First-principles data

Crystal  System  Theory  Remark  Stable charge across the gap of In0.5Ga0.5As [e]
Ga on As's site near the interface of Al2O3 on cation-terminated In0.5Ga0.5As(001)  7.9 Å into the In0.5Ga0.5As from interface 2, the lower cation-terminated (001) face of In0.5Ga0.5As against Al2O3, at a site bonded to 2 Ga + 2 In  r2SCAN  one site in one model; shallow levels aren't counted  0.00
an In vacancy near the interface of pseudomorphic In0.5Ga0.5As on InP(001)  3.7 Å into the InP from interface 1, at a site bonded to 4 P  HSE06  one site in one model; shallow levels aren't counted; the defect moves or rebonds away from this site  1